Simulation summary

When a Pb2W(0001) slab (P6_222) (10.1 Å film) is calculated with DFT (PBE), the near-Fermi-level density of states (DOS, window half-width ≈ 0.2 eV) is 0.774 states/eV per atom.
We ran DFT (PBE) on L12 Sn3La (Pm-3m) and found that its near-Fermi-level density of states (DOS, window half-width ≈ 0.2 eV) is 0.619 states/eV per atom.
When FeNi3 (Pmmn) is calculated with DFT (PBE), the near-Fermi-level density of states (DOS, window half-width ≈ 0.2 eV) is 0.901 states/eV per atom, the electron spin polarization in an energy window around E_F is -63.15 % and the max. atomic spin moment m_s is 2.809 μB. As measured, FeNi3 (Cu3Au type (L1_2), Pm-3m) has an ordered moment of 2.97 μB (for Fe, 298 K, neutron diffraction and magnetization).
We ran WC on a (100) film of In4CuAg (about 10 Å thick, with Al for the outermost In) and found that its near-Fermi-level density of states (DOS, window half-width ≈ 0.2 eV) is 0.303 states/eV per atom.